Computed values

crystal & case & method & shortest bond from adsorbate Br to surface Ir [angstrom] \\
\hline
Br2 adsorbed on the clean Ir(111) surface & coverage 0.98 per nm², reacted: split into 2 × Br (on Ir), 1 Br-Br bond opened & rev-vdW-DF2 & 2.60 \\